Simulation summary

r2SCAN-D4//PBE0-D3(BJ) gives the gas-phase reaction Mo(PF3)6 → Mo(PF3)5 + PF3 (remark: the same calculation in ωB97M-V missed its lab check) a molar reaction enthalpy at 298 K of 182.4 kJ/mol.
r2SCAN-D4//PBE0-D3(BJ) gives the gas-phase reaction AlH2Cl → AlCl + H2 (remark: not checked against measurements) a molar reaction enthalpy at 298 K of 81.3 kJ/mol.
r2SCAN+rVV10//PBE0-D3(BJ) predicts that the gas-phase reaction Al(CH3CH(CH3)O)(CH3)2 → Al(CH3)3 + CH3CHO (remark: not checked against measurements) has a molar reaction enthalpy at 298 K of 182.7 kJ/mol.
CCSD(T)//ωB97X-D3(BJ) gives the gas-phase formation of W(SiH3)F5 and HF from WF6 and SiH4 by silylation (remark: not checked against measurements) a ΔH of reaction at 298 K of 155.7 kJ/mol.
r2SCAN-D4//PBE0-D3(BJ) predicts that the gas-phase reaction Co(iPr-amd)2 + NH3 → Co(NH2)(iPr-amd) + HiPr-amd (iPr-amd: N,N'-diisopropylacetamidinato) (remark: not checked against measurements) has an enthalpy change of the reaction at 298 K of 91.6 kJ/mol.
CCSD(T)//ωB97X-D3(BJ) predicts that the abstraction reaction AlH(CH3)2 + CH3 → Al(CH3)2 + CH4 in the gas phase has a ΔH of reaction at 298 K of -78.5 kJ/mol.
ωB97M-V//PBE0-D3(BJ) predicts that the gas-phase reaction Al(N(CH3)2)2Br → Al(N(CH3)2)(CH3N)Br + CH3 (remark: not checked against measurements) has a molar reaction enthalpy at 298 K of 363.6 kJ/mol.
ωB97M-V//PBE0-D3(BJ) gives the gas-phase reaction InH2(NHtBu) → InH + tBuNH2 (remark: not checked against measurements) an enthalpy change of the reaction at 298 K of 25.8 kJ/mol, a reaction free energy at 298 K and 1 bar of -15 kJ/mol, a reaction free energy at 500 K and 1 bar of -44 kJ/mol and a reaction free energy at 700 K and 1 bar of -71 kJ/mol.
PBE0-D3(BJ) gives the gas-phase reaction TiCl4 + SiH4 → TiHCl3 + SiH3Cl (remark: not checked against measurements) an enthalpy change of the reaction at 298 K of 91.1 kJ/mol and a ΔS of reaction at T = 298 K and p = 1 bar of 31 J/(mol K).
PW6B95-D3(BJ)//ωB97X-D3(BJ) gives gas-phase abstraction from SiHF3 by atomic hydrogen to form SiF3 and H2 a ΔH of reaction at 298 K of -18.7 kJ/mol.
ωB97M-V//ωB97X-D3(BJ) gives the gas-phase abstraction Ni(acac)2 + CH3 → Ni(CH3C(O)CHC(CH2)O)(acac) + CH4 (acac: acetylacetonate) (remark: this method missed its lab check on transition metals' reaction enthalpies; a ground state's spin is unsure) a ΔH of reaction at 298 K of -44.8 kJ/mol, a ΔGr at 1 bar and 100 °C of -41.4 kJ/mol, a ΔGr at 1 bar and 200 °C of -40.6 kJ/mol, a ΔGr at 1 bar and 300 °C of -39.6 kJ/mol and a ΔGr at 1 bar and 400 °C of -38.7 kJ/mol.
PBE0-D3(BJ)//ωB97X-D3(BJ) predicts that the metathesis reaction Al(CH3)2Cl + AlH3 → AlH(CH3)2 + AlH2Cl in the gas phase (remark: not checked against measurements) has a ΔH of reaction at 298 K of 9.5 kJ/mol.
CCSD(T)//PBE0-D3(BJ) predicts that the gas-phase reaction CH3CHNC(CH3)NC(CH2)CH3 → CH3C(CH2)NCCH3 + CH3CHN (remark: not checked against measurements) has a molar reaction enthalpy at 298 K of 324.8 kJ/mol.
RPBE//PBE0-D3(BJ) predicts that the gas-phase reaction Al(N(CH3)2)I2 → AlI2 + N(CH3)2 (remark: not checked against measurements) has a molar reaction enthalpy at 298 K of 303.0 kJ/mol.
ωB97M(2)//PBE0-D3(BJ) gives the gas-phase reaction Ga(OtBu)3 + H2S → Ga(OtBu)2(SH) + tBuOH (remark: not checked against measurements) an enthalpy change of the reaction at 298 K of -22.5 kJ/mol.
rev-vdW-DF2//PBE0-D3(BJ) predicts that the gas-phase reaction Si(CH3)3(OH) → Si(CH2)(CH3)2 + H2O (remark: not checked against measurements) has a molar reaction enthalpy at 298 K of 296.3 kJ/mol.